DFT results

| crystal | case | functional | remark | result |
|---|---|---|---|---|
| bare TiN(100) surface | reaction [C4H10Si]H* + MoCl5 → [C4H10Si]MoCl4* + HCl at a full inhibitor layer of butylsilane (bound by SiH3(nBu) → SiC4H11* + ½ H2; 5.6 per nm²), less one molecule per cell,, 1.78 nm² supercell | rev-vdW-DF2//r2SCAN+rVV10 | not checked against measurements; other bonds change too | E(separated products) − E(separated reactants) 0.63 eV |
| OH-terminated a-MoO3 (4.1 OH/nm²) as a model for molybdenum native oxide | reaction BuPO3H2* → BuPO3H2 at a full inhibitor layer of butylphosphonic acid (bound by BuPO3H2 + OH* → PC4H10O3* + H2O; 3.4 per nm²), 1.46 nm² supercell | ωB97M-V//r2SCAN+rVV10 | r2SCAN+rVV10 missed its lab check on layers' densities and losses; one patch of a glass that a learned potential made | energy of reaction to the separated products 2.35 eV |
| methyl-functionalized amorphous SiO2 (model of SiOCH) with 2.8 Si-CH3/nm² and 1.4 OH/nm² | reaction Co(CO)3(NO) → Co(CO)2(NO)* + CO at a full inhibitor layer of (dimethylamino)trimethylsilane (bound by SiMe3(NMe2) + H* → SiC3H9* + C2H7N; 0.7 per nm²), 1.45 nm² supercell | optB88-vdW//r2SCAN+rVV10 | not checked against measurements; one patch of a glass that a learned potential made; the slab may have a lower form | energy change of reaction from isolated reactants to adsorbed products 0.64 eV; E(separated products) − E(separated reactants) 0.87 eV |
| clean W(110) | reaction Hf(NMe2)4 → Hf(NMe2)3* + NMe2* (Hf(NMe2)4 = tetrakis(dimethylamido)hafnium) at a full inhibitor layer of diethyl disulfide (bound by Et2S2 → 2 C2H5S*; 2.7 per nm²), less one molecule per cell,, 1.48 nm² supercell | optB88-vdW//r2SCAN+rVV10 | not checked against measurements; the inhibitors move aside, over an unknown barrier; the reference layer relaxed to a lower form | energy change of reaction from isolated reactants to adsorbed products -0.60 eV |
| bare cubic TaN(100), distorted | reaction MoCl5 → MoCl4* + Cl* at a full inhibitor layer of butylphosphonic acid (bound by BuPO3H2 → PC4H10O3* + ½ H2; 5.2 per nm²), less one molecule per cell,, 1.54 nm² cell | r2SCAN+rVV10 | not checked against measurements; the ideal slab's distortion is peculiar to this cell; the reference layer relaxed to a lower form | energy change of reaction from isolated reactants to adsorbed products -2.88 eV |
| clean Ru(0001) | reaction Si(OH)(OtBu)3 → C12H27O4Si* + H* (by O-H scission; Si(OH)(OtBu)3 = tris(tert-butoxy)(hydroxy)silane) at a full inhibitor layer of (dimethylamino)trimethylsilane (bound by SiMe3(NMe2) → SiC5H14N* + ½ H2; 1.9 per nm²), less one molecule per cell,, 1.57 nm² supercell | r2SCAN+rVV10 | not checked against measurements | energy change of reaction from isolated reactants to adsorbed products -1.49 eV |
| chlorinated (-111) surface of monoclinic HfO2 with terminal and bridging Cl coverages of 2.3 and 6.9 nm⁻², respectively | reaction Cl* + RuO4 → RuO4Cl* (bound by one of its O in the place of that Cl), 1.31 nm² supercell | ωB97M-V//r2SCAN+rVV10 | not checked against measurements; includes the strain of a crowded layer; its electronic state is in doubt | energy change of reaction from isolated reactants to adsorbed products 0.83 eV |
| Si-OH/Ge-H-terminated Si0.5Ge0.5(100), every dimer having OH on its Si and H on its Ge, on alternate sides of the row | reaction MoF6 → MoF6* (in which the surface's Si-Ge bond parts), 1.22 nm² supercell | HSE06-D3(BJ)//r2SCAN+rVV10 | not checked against measurements; one random arrangement of the alloy; other bonds change too; the path was followed in a higher electronic state | energy change of reaction from isolated reactants to adsorbed products -2.77 eV |
| Ge(100)-(2×1):H with one H per dimer atom | reaction Si2H6 → SiH2(SiH3)* + H*, 1.28 nm² supercell | optB88-vdW//r2SCAN+rVV10 | not checked against measurements | energy change of reaction from isolated reactants to adsorbed products -0.35 eV |
| amorphous Al2O3 with 7.2 OH per nm² | reaction O-H* + RuO4 → O-RuO3(OH)*, 1.11 nm² cell | optB88-vdW//r2SCAN+rVV10 | not checked against measurements; one patch of a glass that a learned potential made; the slab has a lower form | energy change of reaction from isolated reactants to adsorbed products -0.36 eV |
| bare Cu(111) | reaction [C3H7O]* + HfCp(NMe2)3 → NMe2* + [C3H7O]Hf(C5H5)(NMe2)2 (HfCp(NMe2)3 = (cyclopentadienyl)tris(dimethylamido)hafnium) at a full inhibitor layer of isopropanol (bound by iPrOH → C3H7O* + ½ H2; 3.4 per nm²), less one molecule per cell,, 1.48 nm² cell | r2SCAN+rVV10 | not checked against measurements | energy change of reaction from isolated reactants to adsorbed products -0.86 eV; E(separated products) − E(separated reactants) 0.08 eV |
| hydroxylated (0001) surface of hexagonal La2O3 with 10.0 OH groups per nm² | reaction [C4H9S]* + MoCl5 → Cl* + [C4H9S]MoCl4 at a full inhibitor layer of butanethiol (bound by BuSH + OH* → C4H9S* + H2O; 5.8 per nm²), less one molecule per cell,, 1.20 nm² supercell | HSE06-D3(BJ)//r2SCAN+rVV10 | not checked against measurements; other bonds change too; the slab has a lower form; the surface has many forms, and lower ones may exist | E(separated products) − E(separated reactants) -0.63 eV |